Calculated properties

| formula | symmetry | functional | compression modulus [GPa] |
|---|---|---|---|
| rhombohedral Al4 As5 B1 | R3m | SevenNet-0 (machine-learned potential) | 69 |
| tetragonal Al1 Nb1 Pt2 | P4/mmm | HSE | 232 |
| orthorhombic Au3 Ga1 Sr2 | Pmm2 | HSE | 48 |
| monoclinic Ga2 Na2 O1 Se3 | C2 | HISS | 39 |